DFT results

Compound	Case	Theory	Remark	Energy relative to AbC AcA stacking [meV per unit cell]	Perpendicular distance between facing atomic planes of neighbouring layers [Å]
antiparallel bilayer of H-WTe2 on PtS2 in AbC BaB stacking	sites labeled bottom to top, uppercase for anions and lowercase for cations, strained to the same lattice parameter	optB86b-vdW	not checked against measurements; sensitive to the choice of valence shells	24.12	3.169